Simulation summary

monoclinic hafnium oxide in P2₁/c, La_Hf-Si_Hf complex, charge 0, spin 1/2, about C1 symmetry, nucleus: O with 1 Si at 1.74 Å, 1 Hf at 2.26 Å and 1 La at 2.60 Å, 2.1 Å from the atom with the most spin; HSE06 (remark: a lower, rearranged state exists); smallest-magnitude principal value of the ¹⁷O hyperfine tensor -9.23 MHz; oxygen-17 hyperfine interaction tensor eigenvalue with the middle absolute value -9.63 MHz; oxygen-17 hyperfine interaction tensor eigenvalue farthest from zero -216 MHz; core-polarization contribution to the ¹⁷O isotropic hyperfine coupling constant 58.8 MHz
baddeleyite (zirconia), Ge_Zr-Hf_Zr complex, charge -1, spin 1/2, about C1 symmetry, nucleus: O with 3 Zr at 2.08 to 2.19 Å, 2.57 Å from the atom with the most spin; HSE06 (remark: this charge is never the stable one); smallest-magnitude principal value of the ¹⁷O hyperfine tensor -27.8 MHz; oxygen-17 hyperfine interaction tensor eigenvalue with the middle absolute value -27.9 MHz; oxygen-17 hyperfine interaction tensor eigenvalue farthest from zero -42.5 MHz; core-polarization contribution to the ¹⁷O isotropic hyperfine coupling constant 3.37 MHz